Simulation summary

PBEsol gives the neutral point defect Vac_Ti in Cu₂CdTiS₄ (space group I-42m) (32-atom supercell, elemental reference states) an E_f of 6.2 eV.
PBEsol gives the neutral point defect Vac_Bi in BiSbO₄ (space group Cmmm) (24-atom supercell, elemental reference states) an E_f of 5.4 eV.
PBEsol gives the neutral point defect Vac_Se (site 3 of 3) in W₂Se₃Te (space group P3m1) (24-atom supercell, elemental reference states) (remark: doubtful: it includes the strain energy of another functional's geometry) an E_f of 3.3 eV.
PBE gives a neutral H interstitial in Ga3Sb2As (space group Imm2) (30-atom cell, from the pure elements) (remark: doubtful: it includes the strain energy of another functional's geometry) an E_f of 1.6 eV.
r2SCAN+D3(BJ) gives the neutral point defect Vac_Te (site 3 of 3) in BiSb₃Se₃Te₃ (space group Cm) (30-atom supercell, elemental reference states) an E_f of 1.7 eV.
LDA predicts that the neutral point defect Ga_Sc in Sc₃Al₂GaN₆ (space group R3) (24-atom supercell, elemental reference states) (remark: doubtful: it includes the strain energy of another functional's geometry) has an E_f of 2.6 eV.
PET-MAD-S 1.6 (machine-learned potential) gives the neutral point defect Vac_Sc in AuCu3-type ScIn₃ (space group Pm-3m) (in the scandium-rich limit, using a cell of 32 atoms) an E_f of 1.6 eV.
vdW-DF-cx predicts that the neutral point defect Vac_Se (site 1 of 3) in Ga₄Se₃S (space group P3m1) (32-atom supercell, elemental reference states) (remark: doubtful: it includes the strain energy of another functional's geometry) has an E_f of 2.8 eV.
PET-OMAD-S (machine-learned potential) predicts that the neutral point defect P_Ga in InGaPAs (space group R3m) (28-atom supercell, elemental reference states) has an E_f of 2.0 eV.
vdW-DF-C09 predicts that the neutral point defect Vac_Ge (site 3 of 5) in Sn₂Ge₅Si₅ (space group Pm) (24-atom supercell, elemental reference states) (remark: doubtful) has an E_f of 2.2 eV.
PBEsol gives a neutral Li vacancy in Li2NiO2 (space group Immm) (45-atom cell, from the pure elements) an E_f of 2.5 eV.
PBE+D3 predicts that a neutral Cs vacancy (site 1 of 3) in Cs5RbCl6 (space group P-3m1) (36-atom cell, from the pure elements) (remark: doubtful: it includes the strain energy of another functional's geometry) has an E_f of 6.2 eV.
PBEsol predicts that the neutral point defect Sr_Ba in BaSrHfTiO₆ (space group F-43m) (40-atom supercell, elemental reference states) (remark: doubtful: it includes the strain energy of another functional's geometry) has an E_f of 0.1 eV.
LDA predicts that the neutral point defect W_Mg in double perovskite Sr₂MgWO₆ (space group I4/m) (40-atom supercell, elemental reference states) (remark: doubtful: it includes the strain energy of another functional's geometry) has an E_f of 3.8 eV.
LDA predicts that a neutral H interstitial in Rb2S (space group Pnma) (24-atom cell, S-rich) (remark: doubtful: it includes the strain energy of another functional's geometry) has an E_f of 1.3 eV.
PBEsol predicts that a neutral In vacancy in InAlSb2 (space group P-4m2) (32-atom cell, from the pure elements) has an E_f of 2.4 eV.
PBEsol+D3(BJ) predicts that a neutral Te interstitial in NaAgTe (space group P4/nmm) (24-atom cell, from the pure elements) (remark: doubtful: it includes the strain energy of another functional's geometry) has an E_f of 0.8 eV.
PBE gives the neutral point defect Vac_O in Ge₂N₂O (space group Cmc2₁) (30-atom supercell, elemental reference states) (remark: doubtful: it includes the strain energy of another functional's geometry) an E_f of 2.8 eV.
PBEsol gives the neutral point defect Inᵢ in In₃SbBi₂ (space group Pmm2) (24-atom supercell, elemental reference states) an E_f of 1.0 eV.
r²SCAN gives the neutral point defect Liᵢ in Li₄RhH₄ (space group I4/m) (36-atom supercell, elemental reference states) (remark: doubtful: it includes the strain energy of another functional's geometry) an E_f of 1.7 eV.
PBE gives the neutral point defect Ge_Si in GeSiO₄ (space group C222₁) (24-atom supercell, elemental reference states) an E_f of 3.5 eV.
PBE predicts that the neutral point defect Vac_F in YLuSe₂F₂ (space group R-3m) (24-atom supercell, elemental reference states) has an E_f of 5.4 eV.
PET-OMat-S (machine-learned potential) predicts that the neutral point defect Vac_Ni in 1T-NiTe₂ (in the tellurium-rich limit, using a cell of 27 atoms) (remark: doubtful: it includes the strain energy of another functional's geometry) has an E_f of 0.3 eV.
PBEsol predicts that a neutral B interstitial in Ti3MoAl8 (space group Imm2) (24-atom cell, from the pure elements) has an E_f of 0.5 eV.